Simulation summary

Formula & Space group & Case & Functional & Calculated band gap [eV] \\
\hline
monoclinic C$_{6}$HBr$_{2}$N$_{3}$O$_{6}$ & #5 & 3 GPa & r²SCAN+rVV10 & 2.38 \\